| compound | space group | method | result |
|---|---|---|---|
| silver zinc phosphate | P2$_{1}$ | HSE06 | theoretical minimum direct band gap 3.94 eV; theoretical band-gap energy (incl. SOC) 3.83 eV |
| ORb$_{2}$S$_{2}$Si | C2/m | r2SCAN+rVV10 | theoretical band-gap energy 3.93 eV |